a collision-limit estimate on ωB97M-V//PBE0-D3(BJ) run on gas-phase reaction Ta(NtBu)Br3 → Ta(NtBu)Br2 + Br (remark: not checked against measurements) finished: log10 of an upper bound on the high-pressure rate constant in s⁻¹ (200 °C) = -25.9, log10 of an upper bound on the high-pressure rate constant in s⁻¹ (300 °C) = -18.3, log10 of an upper bound on the high-pressure rate constant in s⁻¹ (400 °C) = -13.0
scalar-relativistic r²SCAN run on pair of neutral Co and Sb atoms in vacuum, classical trajectories on the repulsive branch of the lowest potential curve found, Co impinging on stationary Sb, laboratory impact energy (remark: not checked against measurements) finished: nuclear stopping cross section (at 148 eV) = 285 eV Å², nuclear stopping cross section (at 445 eV) = 544 eV Å², nuclear stopping cross section (at 1484 eV) = 973 eV Å², nuclear stopping cross section (at 4452 eV) = 1560 eV Å²
HSE06-D3(BJ)//r²SCAN+rVV10 run on Si(111) surface with each topmost Si atom bonded to one H atom, etch step (*Si)GeH2Cl → *SiH + GeHCl(g) (GeHCl leaving), lateral cell size: 1.15 nm² (remark: r2SCAN+rVV10 missed its lab check on barriers; a lower path may exist; the products lie above the transition state; the saddle covers only part of the step) finished: activation barrier = 1.54 eV, overall barrier (largest rise from any state to a later one, desorption included) = 1.82 eV
LAK + Boltzmann transport with a constant mean free path run on InPd5Se in No. 123, r2SCAN-optimized geometry (remark: the same calculation in r2SCAN missed its lab check) finished: apparent carrier density from the size of the mean Hall coefficient at 295 K = 1.03 ×10²² cm⁻³, Hall mobility at 295 K per nm of mean free path = 2.81 cm²/(V s)
HSE06 (partly with r²SCAN force constants) + T-matrix and Boltzmann transport run on cassiterite (SnO2), point defect Nb_Sn, charge state +1, free-carrier scattering neglected, defect concentration 1 × 10²⁰ cm⁻³, T = 300 K, RTA (remark: the same calculation in r2SCAN missed its lab check on dopants that give free carriers; the defect's scattering is probably a little low; the change in the bonds probably reaches beyond the atoms calculated) finished: phonon frequency (below which 50% of the heat is carried) = 2.9 THz, phonon mean free path (below which 50% of the heat is carried) = 83 nm
r²SCAN+rVV10 run on substrate-free Hf0.5Zr0.5O2 film with a thickness of 8 cation layers, cut parallel to the (110) plane of the polar Pca21 crystal, P ∥ c, alt. Hf/Zr planes, O swapped for NH on both sides, 3 per side per 37 Å² (remark: not checked against measurements; sensitive to the arrangement of H; the k-mesh can miss a band edge) finished: ionisation energy (mean of both faces) = 5.40 eV, electron affinity (mean of both faces) = 1.72 eV, calculated band gap (counting any surface states) = 3.7 eV
r²SCAN run on InGaZnO4 (amorphous), Zn atom (bonded to 4 O; 2.42 Å from the defect) at interstitial H (charge +1; as a hydroxyl; nearest metals Zn at 2.4 Å, Zn at 2.5 Å, Zn at 2.6 Å, In at 2.7 Å and Zn at 2.9 Å) (remark: not checked against measurements; a learned potential made the glass; includes a lasting rearrangement of the glass; without the cell's charged background, about 0.2 eV higher per unit of positive charge; with the core hole its sign may differ) finished: initial-state Zn 1s binding-energy shift (relative to its element's mean in the defect-free film) = 0.00 eV, initial-state Zn 1s binding-energy shift (relative to the same atom without the defect) = -0.11 eV
optB88-vdW//r²SCAN+rVV10 run on amorphous Si3N4 with 4.3 NH2 and 4.3 NH per nm², carrying the product of Ru(tmm)(CO)3 → Ru(tmm)(CO)2* + CO, reaction Ru(tmm)(CO)2* + H2 → Ru(tmm)(CO)(H2)* + CO, 1.16 nm² cell (remark: not checked against measurements; its edge-sharing tetrahedra may be unusually reactive; one patch of a glass that a learned potential made; the slab has a lower form) finished: reaction energy (from the separated reactants to the adsorbed products) = 1.20 eV, reaction energy (from the separated reactants to the separated products) = 1.45 eV, desorption energy of the gaseous product = 0.25 eV